First-principles data

compound & system & theory & remark & minimum principal value of the onsite force-constant tensor Φ$_{ii}$ of the hafnium atom [eV/Å²] & on-site force constant of Hf along the intermediate principal axis [eV/Å²] & maximum principal value of the onsite force-constant tensor Φ$_{ii}$ of the hafnium atom [eV/Å²] \\
\hline
cubic gallium monoarsenide & hafnium-for-gallium substitution (Hf$_{\mathrm{Ga}}$), neutral, 1 unpaired electron & r2SCAN & the force constants are rough; sensitive to a small gap between the defect's levels & 13.3 & 13.8 & 13.8 \\